[r²SCAN+rVV10] As2Se3 in C2/m, interstitial Ar (remark: this charge state isn't settled): distance from the Ar atom to its nearest neighbour, Se (charge +4) = 2.94 Å, distance from the Ar atom to its nearest neighbour, Se (charge 0) = 2.92 Å